Computed values

At the RPBE level, NH$_{3}$ adsorbed on the clean Re(0001) surface (molecular adsorption, coverage 0.95 nm⁻²) shows a shortest bond from adsorbate N to surface Re of 2.32 Å.